the study of a defect (r²SCAN+rVV10, against HSE06's band edges, with one trapped carrier's self-interaction removed) predicts that a H interstitial in tetragonal ordered MgBe3Te3.5Se0.5 (P-4m2) has a defect formation energy at mid-gap under the most favorable growth conditions of 1.02 eV.
r2SCAN meta-GGA predicts that monoclinic In2(CN2)3 (C2/m) has a ΔEf of -0.02 eV/atom.